SiF3 adsorbed on the Si-terminated (112) surface of tetragonal MoSi2 by rev-vdW-DF2 (remark: this method missed its lab check) => ΔEf (vs. HF(g), SiH4(g), H2(g)) -4.62 eV
CCHN adsorbed on Al/Ni-terminated NiAl(110) by rev-vdW-DF2 (remark: this method missed its lab check) => ΔEf (vs. CH4(g), NH3(g), H2(g)) 3.61 eV